Simulation summary

Crystal, Case, Functional, Remark, ΔE vs. rutile [meV per formula unit]
anatase TiO2 with 1 Be for Ti and 2 Sb for Ti in 16 formula units, "lowest arrangement found, stress-free", DFT-PBEsol, the same calculation in r2SCAN+rVV10 missed its lab check; the rutile cell is partly reconstructed; the rutile cell can't hold a distortion that may lower it; these methods wrongly put other TiO2 phases below rutile, 8.5
"(La, Sb) co-doped TiO2 in the α-PbO2 structure (1 La and 1 Sb on Ti sites per 16 f.u.)", "minimum-energy configuration among those examined, at zero applied stress", DFT (LDA), the same calculation in r2SCAN+rVV10 missed its lab check; the rutile cell is partly reconstructed; the rutile cell can't hold a distortion that may lower it; the α-PbO2-type cell is partly reconstructed; these methods wrongly put other TiO2 phases below rutile; the α-PbO2-type cell's phonons weren't tested, -62.9
La/W co-substituted anatase TiO2 with 2 La and 1 W on the Ti sublattice per 16 f.u., "minimum-energy configuration among those examined, at zero applied stress", r2SCAN+rVV10, this method missed its lab check; the rutile cell is partly reconstructed; the rutile cell can't hold a distortion that may lower it; these methods wrongly put other TiO2 phases below rutile, -8.8